Calculated properties

HSE06 at r²SCAN's lattice run on wurtzite ZnO (space group P63mc), Li on Zn's site, charge -1, C3v symmetry finished: interatomic distance d_Li–O from the defect Li, averaged over 4 adjacent O atoms = 1.970 Å